First-principles data

Q: What does HSE06 on r²SCAN+rVV10 geometries give for polar orthorhombic (Pca21) HfO2 (clamped to the polar phase's (101) plane at +1% biaxial strain, in its own lowest orientation) (remark: not checked against measurements)?
A: The E_HOMO − E_HOMO(polar Pca2_1 film), anion-aligned is -0.01 eV and the conduction band edge relative to that of the polar Pca21 film, with levels aligned at the anions is 0.00 eV.

Task: estimate the rev-vdW-DF2//r²SCAN+rVV10 result for the reaction SiH4(g) + Cl* → H* + SiH3Cl(g) (exchange with a surface group; the two bonds swap partners) at a surface Si atom on Cl-covered Si0.75Ge0.25(001)-2×1, strained to the lattice of Si (−1.0%) (2.36 nm² cell) (remark: not checked against measurements; one random arrangement of the alloy).
Answer: Ea (relative to the adsorbed state) 1.46 eV, apparent activation energy (TS relative to the separated reactants) 1.34 eV and Ea,rev (from adsorbed products) 1.26 eV

Q: What does transition-state theory on optB88-vdW//r²SCAN+rVV10 give for the reaction O-H* + MoCl5 → O-MoCl4* + HCl at a full inhibitor layer of phenylphosphonic acid (bound by PhPO3H2 + OH* → PC6H6O3* + H2O; 3.4 per nm²), less one molecule per cell, on amorphous SiO2 surface with an OH density of 4.1 nm⁻² (10 Pa gas pressure, 1.45 nm² cell) (remark: not checked against measurements; from a constrained structure, not a true saddle; one patch of a glass that a learned potential made; the slab has a lower form; with estimated vibrations)?
A: The log10 of the net rate per site in s⁻¹ at 250 °C, ignoring competing reactions is -9.4, the log10 of the net rate per site in s⁻¹ at 400 °C, ignoring competing reactions is -4.5 and the log10 of the net rate per site in s⁻¹ at 550 °C, ignoring competing reactions is -3.2.

Task: estimate the r²SCAN + dilute-defect thermodynamics with r²SCAN vibrations result for an Al vacancy defect in Al6Re (space group Cmcm, no. 63) (site of multiplicity 8 and site symmetry m..) (remark: this method missed its lab check on diffusion in compounds).
Answer: log₁₀ of the thermal-equilibrium defect concentration per lattice site at 400 °C at exact stoichiometry -9.6, log10 of the equilibrium defect site fraction (per lattice site) at 400 °C, 0.2 at.% Al excess -10.7 and log10 of the equilibrium defect site fraction (per lattice site) at 400 °C, 0.2 at.% Re excess -8.2

Task: estimate the binary-encounter-Bethe (BEB) theory on Hartree-Fock orbitals with an ωB97M-V threshold result for gaseous Mg(NEtMe)(OH) (name: (ethylmethylamido)(hydroxo)magnesium) (remark: not checked against measurements).
Answer: maximum total electron ionization cross section σ_max 15.0 Å² and energy of the electron-impact ionisation cross-section maximum 74 eV

Q: What does harmonic transition-state theory on RPBE//rev-vdW-DF2 give for the BBB* → B2* + B* step on the Si-terminated PtSi(011) slab (axes b < a < c) (remark: the surface itself rearranges)?
A: The 200 °C forward rate constant, log10(k/s⁻¹) is 3.2, the 300 °C forward rate constant, log10(k/s⁻¹) is 4.9 and the 400 °C forward rate constant, log10(k/s⁻¹) is 6.1.

Q: What does BEEF-vdW on rescaled rev-vdW-DF2 geometries give for an adsorbed C atom on the Ir(100) surface (1.7 C atoms per nm², energetically preferred site) (remark: the same calculation in rev-vdW-DF2 missed its lab check on pure metals; the real surface reconstructs, unlike this one)?
A: The chemisorption energy of C for μ_C = E(CH4) − 2 E(H2) (gas-phase references, negative if exothermic) is 1.05 eV.

Task: estimate the hybrid DFT (HSE06) result for an O vacancy in amorphous In-Ga-Zn oxide (In:Ga:Zn = 5:1:3) (mean over 4 sites with 2 In + 1 Ga + 1 Zn around the O site) (remark: a learned potential made the glass; probably too shallow; leaves out levels buried in the valence band; some of its traps are shallow in r2SCAN, and may ionise in a larger cell).
Answer: occupied Kohn–Sham defect level relative to the CBM, q = 0 -1.07 eV

Q: What does PBE0-D3(BJ) give for the gas-phase reaction Si(CH3)3(OC(CF3)(CHC(CF3)(O))) → Si(CH2)(CH3)(OC(CF3)(CHC(CF3)(O))) + CH4?
A: The transition-state imaginary frequency, given as a positive number is 1365 cm-1, the dTS(C-H), breaking bond is 1.549 Å, the dTS(Si-C), breaking bond is 2.248 Å and the C–H distance in the transition state, forming bond is 1.353 Å.

Task: estimate the DFT (r2SCAN) result for an O atom (bonded to 2 Ga and 1 Zn; 3.28 Å from the defect) at an O vacancy holding one H (charge +1; as H on metal; the missing O was bonded to 2 Ga and 2 Zn; nearest metals Zn at 1.6 Å, Zn at 1.9 Å, Ga at 3.1 Å, Zn at 3.1 Å and Ga at 3.2 Å) in amorphous gallium-zinc oxide (1:1 Ga:Zn) (remark: not checked against measurements; a learned potential made the glass; includes a lasting rearrangement of the glass; without the cell's charged background, about 0.2 eV higher per unit of positive charge; with the core hole its sign may differ).
Answer: ΔEB(O 1s, initial state) with respect to the pristine-film O average 0.34 eV and O 1s binding energy shift without final-state effects, relative to the same atom in the absence of the defect -0.05 eV

Q: What does DFT (r2SCAN) give for Hg on Zr's site in monoclinic ZrO2 (space group P21/c) (net spin 0 μB at charge 0 and 1 μB at charge -1, in a metastable form at charge -1) (remark: one charge is never the lowest (negative U); this method missed its lab check)?
A: The (0/-) acceptor level above the valence band is 0.35 eV and the (0/-) acceptor level below the conduction band is 3.80 eV.

Q: What does ωB97M-V//ωB97X-D3(BJ) give for the prereaction complex for gas-phase formation of MoO2(HCOO)I and HI from MoO2I2 and HCOOH by protonolysis (spin singlet) (remark: not checked against measurements)?
A: The enthalpy relative to the separated reactants at 298 K is -45.4 kJ mol⁻¹.

Task: estimate the LC-ωPBE-D3(BJ)/SMD//B3LYP-D4 result for the breaking of the silicon-silicon bond in Si(SiH3)2F-SiH3 (a molecular model of silicon) by HF under aqueous conditions (3 additional explicit H₂O, etchant at 1 mol L⁻¹, associative reaction path) (remark: this method missed its lab check; the vibrations don't confirm a saddle).
Answer: Gibbs energy ΔG of the second TS (silicon–silicon bond cleavage and hydrogen transfer) relative to the separate reactants at 25 °C 104.5 kJ mol⁻¹

Task: estimate the r²SCAN+rVV10//rev-vdW-DF2 result for the reaction Al(N(CH3)2)I2* → AlI2* + N(CH3)2* on Al-terminated θ-CuAl2(001) (remark: the same calculation in rev-vdW-DF2 missed its lab check).
Answer: reaction barrier measured from the adsorbed reactant 1.12 eV and transition-state level on the energy profile, with the gas-phase reactant as zero -1.44 eV

Q: What does HSE06-D3(BJ)//r²SCAN+rVV10 give for the reaction F* + H* → HF(g) (recombinative desorption) at neighbouring atoms of two dimers in one row (Ge-F and Ge-H) on (001)-(2×1) surface of Si, clean away from the reaction site (slab model with a 2.36 nm² lateral cell) (remark: r2SCAN+rVV10 missed its lab check on barriers; a state with two lone dangling bonds may have a lower, spin-polarized form)?
A: The activation energy is 1.63 eV and the Ea,rev (from adsorbed products) is 0.61 eV.

Task: estimate the rev-vdW-DF2 result for an ordered monolayer of the phosphonic acid C8H19O3P (R-PO(OH)2 → RPO3* + H2, R = octyl) on clean Cu(111) single-crystal surface (coverage 3.64 molecules nm⁻², 1 per surface cell) (remark: not checked against measurements).
Answer: SAM formation energy per molecule vs the unfunctionalized surface and gas-phase precursor (negative if exothermic) -0.85 eV, grafting energy per unit area from the vapour onto the ungrafted surface (negative = favourable) -3.1 eV/nm² and work function Φ of the uncoated substrate 5.07 eV

Task: estimate the RPBE//r²SCAN+rVV10 result for the reaction Si2H6(g) → Si2H5* + H* (dissociative adsorption) at the two atoms of one dimer (bare Ge and bare Ge) on clean strained Ge(001)-(2×1), ε∥ = −1.5% (slab model with a 2.48 nm² lateral cell) (remark: r2SCAN+rVV10 missed its lab check on barriers).
Answer: Ea (relative to the adsorbed state) 0.38 eV, apparent activation energy (TS relative to the separated reactants) 0.81 eV, ΔE‡_rev 1.49 eV and ΔE‡_overall, largest rise from any state to a subsequent one 0.81 eV

Q: What does rev-vdW-DF2 give for the reaction RhH* + H* → Rh* + H2* on Rh(111) (remark: this method missed its lab check)?
A: The activation energy Ea (reference: reactants adsorbed separately) is 0.67 eV.

Q: What does r²SCAN + T-matrix and Boltzmann transport give for a Cr atom occupying a B lattice site in cubic boron phosphide (1×10^20 uncharged defects per cm³, each with 3 unpaired electrons) (remark: this method missed its lab check; leaves out scattering by the defect's spin or reorientation; rough, as its electronic state depends on the k-points)?
A: The relative decrease in lattice thermal conductivity κL at 300 K is 80 % and the additional thermal resistivity at 300 K is 8.7 m K/kW.

Q: What does HSE06 band edges on the r²SCAN+rVV10 line-up give for an orthorhombic (Pca2_1) Hf0.5Zr0.5O2(001) ferroelectric capacitor with W(110) electrodes at zero bias (8 cation planes thick, ordered alloy, bcc W strained to fit the film, abrupt single-domain model, polarization counted from cubic fluorite, with 1/2 O added and 1/2 H added for each outermost cation at its top interface, polarized toward the top interface) (remark: this method missed its lab check)?
A: The Φn (P pointing away from the interface) is 1.97 eV, the Schottky barrier for electrons ΦBn (P toward the contact) is 2.05 eV, the hole SBH at the interface on the tail side of the polarization vector is 3.80 eV and the hole barrier Φh at the interface with positive bound polarization charge is 3.72 eV.

Q: What does ωB97M-V//ωB97X-D3(BJ) give for gaseous Al(SiMe3)Cl (name: chloro(trimethylsilyl)aluminium)?
A: The contribution of aluminum 3p atomic orbitals to the molecular orbital holding the excess electron in the relaxed anion is 40 %, the contribution of aluminum 3s atomic orbitals to the molecular orbital holding the excess electron in the relaxed anion is 24 %, the contribution of silicon 3p atomic orbitals to the molecular orbital holding the excess electron in the relaxed anion is 13 %, the contribution of chlorine 3p atomic orbitals to the molecular orbital holding the excess electron in the relaxed anion is 5 %, the contribution of silicon 3s atomic orbitals to the molecular orbital holding the excess electron in the relaxed anion is 5 % and the contribution of carbon 2p atomic orbitals to the molecular orbital holding the excess electron in the relaxed anion is 5 %.

Task: estimate the harmonic transition-state theory on RPBE//rev-vdW-DF2 result for hydrogen transfer from adsorbed SiHOCH3 to the Si-terminated HfSi(210) surface (b < c < a setting) to form adsorbed SiOCH3.
Answer: 200 °C forward rate constant, log10(k/s⁻¹) 7.9, 300 °C forward rate constant, log10(k/s⁻¹) 8.9, 400 °C forward rate constant, log10(k/s⁻¹) 9.6 and log10 of the reverse rate constant in s⁻¹ at 300 °C, per site at unit coverages 11.5

Q: What does rev-vdW-DF2//r²SCAN+rVV10 give for the reaction Ru(C6H6)(chd) → Ru(C6H6)* + chd (Ru(C6H6)(chd) = (benzene)(1,3-cyclohexadiene)ruthenium) on a-MoO3 with 4.1 OH/nm² (Mo native oxide model) (1.46 nm² of surface per supercell) (remark: r2SCAN+rVV10 missed its lab check on barriers; a lower path may exist; from a constrained structure, not a true saddle; one patch of a glass that a learned potential made)?
A: The activation energy Ea referenced to the adsorbed state is 1.72 eV and the apparent barrier (transition state vs. separated reactants) is 0.26 eV.

Q: What does transition-state theory with Eckart tunneling on r²SCAN-D4//ωB97X-D3(BJ) give for the gas-phase reaction WCl5 + SiF(OSiH3)3 → WCl4F + SiCl(OSiH3)3 (second reactant: a molecular model of a fluoride; surface modeled: silica) (remark: not checked against measurements; strong spin-orbit coupling is left out)?
A: The log10 rate constant (cm3 molecule-1 s-1, 100 °C, high-P limit) is -26.6, the log10 rate constant (cm3 molecule-1 s-1, 200 °C, high-P limit) is -24.4, the log10 rate constant (cm3 molecule-1 s-1, 300 °C, high-P limit) is -22.9 and the log10 rate constant (cm3 molecule-1 s-1, 400 °C, high-P limit) is -21.8.

Task: estimate the harmonic transition-state theory on RPBE//rev-vdW-DF2 result for Zn–Cl bond cleavage in adsorbed ZnCl on Ni(111), leaving Zn* and Cl*.
Answer: 200 °C forward rate constant, log10(k/s⁻¹) 6.1, 300 °C forward rate constant, log10(k/s⁻¹) 7.1, 400 °C forward rate constant, log10(k/s⁻¹) 7.8 and log10 of the reverse rate constant in s⁻¹ at 300 °C, per site at unit coverages 10.2

Q: What does transition-state theory on rev-vdW-DF2//r²SCAN+rVV10 (no better than guessing on published processes) give for the initial uptake of bis(ethylbenzene)molybdenum after the inhibitor ethanol (100 Pa; a full layer wherever it stays) on pristine TiN(100) against an amorphous SiO2 surface carrying 4.1 OH groups per nm² (under 10 Pa of precursor) (remark: this method missed its lab check on sticking probabilities; first steps on ideal surfaces, not a film's selectivity; one patch of a glass that a learned potential made; the limits are for a further step that takes 1 s or no time; the slab has a lower form; this approach missed its lab check on selectivity; uptake on SiO2 is rough; uptake on TiN(100) is rough)?
A: The lower limit of log10(uptake rate on TiN(100) / uptake rate on SiO2) at 150 °C is -23.0, the lower limit of log10(uptake rate on TiN(100) / uptake rate on SiO2) at 250 °C is -18.5, the lower limit of log10(uptake rate on TiN(100) / uptake rate on SiO2) at 350 °C is -15.3, the upper bound of the log10 uptake-rate ratio of TiN(100) to SiO2 at 150 °C is -20.6, the upper bound of the log10 uptake-rate ratio of TiN(100) to SiO2 at 250 °C is -13.9 and the upper bound of the log10 uptake-rate ratio of TiN(100) to SiO2 at 350 °C is -9.3.

Q: What does DFT-LDA give for a 4-layer stack of WS2 in AbA BcB CaC AbA stacking (sites lettered from the bottom, anions in capitals, in an applied vertical field D/ε0, positive upward, atoms held fixed, steps are vacuum above minus below, without the applied field's own drop) (remark: not checked against measurements)?
A: The potential step under an external out-of-plane electric field of -2 V/nm is -4379.2 mV, the potential step under an external out-of-plane electric field of -1 V/nm is -2310.7 mV, the potential step under an external out-of-plane electric field of -0.4 V/nm is -1067.2 mV, the potential step under an external out-of-plane electric field of 0 V/nm is -238.3 mV, the potential step under an external out-of-plane electric field of 0.4 V/nm is 590.6 mV and the potential step under an external out-of-plane electric field of 1 V/nm is 1833.9 mV.

Task: estimate the transition-state theory on r²SCAN+rVV10 result for the reaction H2 → H* + H* on clean (110) surface of NiAl (10 Pa gas pressure, 0.92 nm² cell) (remark: this method missed its lab check on barriers).
Answer: activation energy of the reaction from the adsorbed state, from the local Arrhenius slope at 250 °C 0.02 eV, base-10 logarithm of the Arrhenius A factor for reaction from the adsorbed precursor state in s⁻¹ at 250 °C 12.9, log10 of the first-order rate constant for reaction of the adsorbed species, in s⁻¹, at 250 °C 12.8, log10(k_rev/s⁻¹) at 250 °C 5.6 and log10 of the reactive sticking probability at 250 °C -1.6

Task: estimate the DFT (r2SCAN) result for interstitial F in Ta (tantalum) (space group Im-3m, no. 229) (p(HF) = p(H2) = 1 bar, assuming no compound formation) (remark: not checked against measurements).
Answer: log10 of the fluorine solubility (atoms per host atom) at 100 °C -16.2, log10 of the fluorine solubility (atoms per host atom) at 400 °C -10.7 and log10 of the fluorine solubility (atoms per host atom) at 800 °C -8.1

Q: What does transition-state theory on r²SCAN+rVV10 give for the reaction C6H18NSi2* + H2 → SiMe3(NHSiMe3) + H* at a full inhibitor layer of hexamethyldisilazane (bound by SiMe3(NHSiMe3) → Si2C6H18N* + ½ H2; 1.7 per nm²) on bare TiN(100) (1.78 nm² cell, gas at 10 Pa) (remark: this method missed its lab check on layers' densities and losses)?
A: The activation energy of the reaction from the adsorbed state, from the local Arrhenius slope at 250 °C is 0.46 eV, the base-10 logarithm of the Arrhenius A factor for reaction from the adsorbed precursor state in s⁻¹ at 250 °C is 9.4, the log10 of the first-order rate constant for reaction of the adsorbed species, in s⁻¹, at 250 °C is 5.0, the log10(k_rev/s⁻¹) at 250 °C is 8.6, the Arrhenius desorption energy E_des of the gaseous product, T = 250 °C is 1.43 eV and the base-10 logarithm of the Arrhenius A factor for release of the gaseous product from the surface, in s⁻¹, at 250 °C is 20.6.

Task: estimate the DFT (r2SCAN) result for off-center N on Ta's site in TaSi2 (tantalum disilicide) (space group P6_222, no. 180) (remark: not checked against measurements).
Answer: relative formation energy of N (most stable site = 0) under extreme Ta-rich conditions, at which a native defect forms at no energy cost 3.54 eV, relative formation energy of N (most stable site = 0) under extreme Si-rich conditions, at which a native defect forms at no energy cost 0.00 eV and defect formation energy relative to the lowest-energy N site, with chemical potentials halfway between their extremes 1.16 eV

Task: estimate the PBEsol on rescaled r²SCAN geometries result for a single Cl atom inserted into amorphous WN (in one cell, at the most stable site, with nearby atoms W 2.43, W 2.58, N 2.79 Å away, without zero-point energy) (remark: not checked against measurements; a most stable site has a host atom moved to another place, and a lower one may have been missed; a learned potential made the glass).
Answer: solution energy per atom at the most stable site relative to Cl2 gas -0.17 eV